{"formula": "Mo₄GaGeC₂", "sg": "P6̄m2, #187", "case": "(112̄0) face, 7.7 Å thick film", "xc": "HISS", "remark": "doubtful: it includes the strain energy of another functional's geometry", "specific surface energy [J/m2]": 2.31}
{"formula": "LiAlSe₂", "sg": "I4̄2d, #122", "case": "(1 1 0) face, 10.3 Å thick film", "xc": "HSEsol", "remark": "doubtful: it includes the strain energy of another functional's geometry", "specific surface energy [J/m2]": 0.56}
{"formula": "CoCu₃In₆", "sg": "P3m1, #156", "case": "(112̄0) face, 4.5 Å thick film", "xc": "MACE-MPA-0 (machine-learned potential)", "specific surface energy [J/m2]": 0.59}
{"formula": "CuSiAsS", "sg": "R3m, #160", "case": "(112̄0) face, 7.5 Å thick film", "xc": "LDA", "remark": "doubtful: it includes the strain energy of another functional's geometry", "specific surface energy [J/m2]": 0.77}
{"formula": "β-W", "case": "(3 1 1) face, 5.9 Å thick film", "experiment": "W (Im-3m): mean surface energy 2.9 J/m²", "xc": "r2SCAN+SOC", "remark": "doubtful: it includes the strain energy of another functional's geometry", "specific surface energy [J/m2]": 3.86}
{"formula": "LaGa₂Al₄", "sg": "Cmmm, #65", "case": "(1 0 0) face, 6.3 Å thick film", "xc": "HSE06", "remark": "doubtful: it includes the strain energy of another functional's geometry", "specific surface energy [J/m2]": 0.87}
{"formula": "AcZnAsO", "sg": "P4/nmm, #129", "case": "(1 0 0) face, 8.3 Å thick film", "xc": "MACE-MPA-0 (machine-learned potential)", "specific surface energy [J/m2]": 0.76}
{"formula": "PdCu₅Zn₆", "sg": "Cmmm, #65", "case": "(0 1 0) face, 11.4 Å thick film", "xc": "r²SCAN", "specific surface energy [J/m2]": 1.51}
{"formula": "CrMn2Ni", "sg": "Fm-3m", "case": "(110) surface, 6.0 Å film", "xc": "PET-OMat-S (machine-learned potential)", "specific surface energy [J/m2]": 2.06}
{"formula": "V₂GaC", "sg": "R3̄m, #166", "case": "(112̄0) face, 4.4 Å thick film", "xc": "PET-MAD-S 1.6 (machine-learned potential)", "specific surface energy [J/m2]": 2.74}
{"formula": "MoCu", "sg": "P4/mmm, #123", "case": "(1 0 1) face, 8.7 Å thick film", "xc": "r2SCAN+SOC", "specific surface energy [J/m2]": 2.25}
{"formula": "AuSn2Sb", "sg": "R-3m", "case": "(11-20) surface, 6.3 Å film", "xc": "LDA", "remark": "doubtful: it includes the strain energy of another functional's geometry", "specific surface energy [J/m2]": 0.78}
{"formula": "Mo₃RuCo₂Si₃", "sg": "P3m1, #156", "case": "(112̄0) face, 7.9 Å thick film", "xc": "PBEsol", "specific surface energy [J/m2]": 2.38}
{"formula": "Ta₄CN₃", "sg": "P6̄m2, #187", "case": "(112̄0) face, 4.4 Å thick film", "xc": "HSE06", "remark": "doubtful: it includes the strain energy of another functional's geometry", "specific surface energy [J/m2]": 3.46}
{"formula": "NbCu₂", "sg": "I4/mmm, #139", "case": "(1 0 1) face, 10.5 Å thick film", "xc": "PET-OMAD-S (machine-learned potential)", "specific surface energy [J/m2]": 2.17}
{"formula": "LaRuAsO", "sg": "P4/nmm, #129", "case": "(1 0 0) face, 4.1 Å thick film", "xc": "PBEsol", "specific surface energy [J/m2]": 1.41}